Calculated properties

Q: What does rev-vdW-DF2 give for Ir(211) with adsorbed Ir(CO)3?
A: The d_min(Ir_ads-Ir_surf) is 2.76 angstrom, the minimum bond length from adsorbed-species carbon to surface iridium is 2.04 angstrom, the r_max(Ir–C), adsorbate-internal bonds is 2.05 angstrom and the r_max(C–O), adsorbate-internal bonds is 1.18 angstrom.